Crystal & Symmetry & Theory & Result \\
\hline
AgCd2GaO4 & I-42m & r²SCAN & Ag root mean square displacement (1D RMSD) at 0 K 0.059 Å; Cd root mean square displacement (1D RMSD) at 0 K 0.044 Å; Ga root mean square displacement (1D RMSD) at 0 K 0.041 Å; O root mean square displacement (1D RMSD) at 0 K 0.060 Å \\
NaBiCu2F8 & I422, no. 97 & r²SCAN & Na root mean square displacement (1D RMSD) at 0 K 0.067 Å; Bi root mean square displacement (1D RMSD) at 0 K 0.032 Å; Cu root mean square displacement (1D RMSD) at 0 K 0.045 Å; F root mean square displacement (1D RMSD) at 0 K 0.067 Å \\